| Compound | System | Theory | Remark | Result |
|---|---|---|---|---|
| InGaZnO4 in a low-density amorphous state at 5.24 g/cm³ | O atom (bonded to 2 In and 2 Ga; 3.12 Å from the defect) at an O vacancy (charge 0; the missing O was bonded to 2 Ga and 1 Zn; nearest metals Ga at 1.4 Å, Ga at 1.6 Å, Zn at 2.2 Å, Ga at 3.3 Å and In at 3.3 Å) | LAK on r²SCAN geometries | such values missed their lab check; a learned potential made the glass | ¹⁷O quadrupole coupling constant (C_Q) 3.52 MHz |
| TiCl4(ads) on bare monoclinic-phase HfO2(001) | coverage 0.95 per nm², intact | ωB97M-V//r²SCAN+rVV10 | not checked against measurements; the surface is metastable, as it has a lower form; at best metastable, as a reacted form is lower in r2SCAN+rVV10 | adsorption energy (negative if bound) -3.14 eV |
| amorphous SiO2 surface with an OH density of 4.1 nm⁻² | reaction O-H* + MoO2Cl2 → O-MoO2Cl* + HCl at a full inhibitor layer of acetic acid (bound by AcOH + OH* → C2H3O2* + H2O; 3.4 per nm²), 1.45 nm² cell, gas at 10 Pa | transition-state theory on r²SCAN+rVV10 | not checked against measurements; one patch of a glass that a learned potential made; the slab has a lower form; with estimated vibrations | decadic logarithm of the rate constant for release of the gaseous product from the surface in s⁻¹ at 400 °C 12.9; log10 of the reactive sticking probability at 400 °C -8.9 |
| Ru(0001), with a quarter layer of O in hcp hollows (2×2) | Cl atom (bonded to Si; one of 3 alike) of intact adsorbed Si2Cl6, coverage 0.99 per nm² | r²SCAN ΔSCF on r²SCAN+rVV10 geometries | not checked against measurements; at best metastable, as a reacted form is lower | Cl 2p3/2 CLS vs. Si-bonded Cl in gas-phase Si2Cl6 (WF of the adsorbate-free surface added) -2.12 eV; initial-state contribution to the Cl 2p3/2 core-level shift relative to Cl bonded to Si in gas-phase Si2Cl6, with the work function of the adsorbate-free surface added -0.39 eV; electronic relaxation part of the work-function-corrected chlorine 2p3/2 XPS shift vs. Cl attached to Si in Si2Cl6 vapour (Φ of the adsorbate-free surface added) -1.73 eV |